Calculated properties

isolated neutral Li–I atom pair, lowest electronic state found, relative to the separate atoms by scalar-relativistic LDA (remark: not checked against measurements) → pair interaction energy at an interatomic distance of 0.8 Å 86.52 eV, pair interaction energy at an interatomic distance of 0.9 Å 56.01 eV, pair interaction energy at an interatomic distance of 1 Å 37.47 eV, pair interaction energy at an interatomic distance of 1.1 Å 25.54 eV, pair interaction energy at an interatomic distance of 1.2 Å 17.29 eV, pair interaction energy at an interatomic distance of 1.3 Å 11.23 eV
reaction NH3* + Cl* → NH2* + HCl* on TiSi(210) by non-spin-polarized r2SCAN+rVV10//rev-vdW-DF2 (remark: the same calculation in rev-vdW-DF2 missed its lab check; these minima needn't be the lowest) → intrinsic forward barrier from the minimum immediately before the transition state 1.994 eV, reverse activation barrier from the local minimum immediately after the transition state 0.027 eV
NH<sub>2</sub>/NH-terminated β-Si<sub>3</sub>N<sub>4</sub>(0001) (6.0 NH<sub>2</sub> nm⁻², 6.0 NH nm⁻²), band of the Si-C stretch of CH3 bonded to Si (mixed with the rock of CH3 bonded to Si; bend of NH bonded to two Si; one mode per cell) at the reacting site after the step N-H* + SiMe3Cl → N-SiMe3* + HCl, 1.5 nm² cell by PBEsol (remark: the product may have lower forms) → average interatomic distance in the bonds that stretch 1.878 Å
gaseous c-C4F8O, name: octafluorotetrahydrofuran by ωB97M-V//ωB97X-D3(BJ) (remark: probably too low, as the hole spreads too widely) → vertical ionisation energy (VIE) 12.70 eV
scandium trialuminide (Al<sub>3</sub>Sc) (No. 221), isolated [111] wire in vacuum, 0.93 nm in diameter,, 28 atoms per repeat, as Al21Sc7, 300 K, current along the wire by r2SCAN (remark: not checked against measurements; magnetic here, unlike the bulk, perhaps spuriously; another spin state competes; the k-mesh may miscount a channel) → ballistic conductance 2.11 G₀, Sharvin conductance per unit area 0.242 ×10¹⁵ S/m², ballistic conductance per area normalized to the bulk value 0.443, fraction of bulk conductivity at the same constant scattering time 0.134, G↑/(G↑ + G↓) in the ballistic limit (↑ = majority spin) 49 %
polar orthorhombic HfO<sub>2</sub> (space group 29) with cation-site Ni at 6.25% and compensating O vacancies on 3.12% of the O sublattice, stress-free, one quasi-random Hf30Ni2O62 cell by r2SCAN (remark: not checked against measurements) → ⟨ε<sub>∞</sub>⟩ 4.67
Si<sub>3</sub>Ge (space group P-4m2) in which B replaces 2.08% of the Ge atoms (2.5×10²⁰ cm⁻³), ordered alloy, periodic array of neutral dopants, at the undoped r2SCAN lattice, no spin-orbit coupling by TASK on r2SCAN geometries (remark: the same calculation in HSE06 missed its lab check) → optical (conductivity) effective mass of holes in the c direction (undoped host, RBA, same carrier density) 0.284 m_0, rigid-band in-plane (⊥ c) optical effective mass of the undoped host at the same hole density 0.287 m_0
amorphous multicomponent oxide with In, Ga and Zn cations in a mole ratio of 5:1:3, Zn atom (bonded to 4 O; 2.79 Å from the defect) at an O vacancy (charge +2; the missing O was bonded to 2 In and 2 Zn; nearest metals Zn at 2.3 Å, In at 2.6 Å, Zn at 2.8 Å, In at 2.8 Å and Ga at 3.1 Å) by r2SCAN (remark: such values missed their lab check; a learned potential made the glass; includes a lasting rearrangement of the glass) → C_Q(⁶⁷Zn) 27.2 MHz, quadrupolar asymmetry 0.11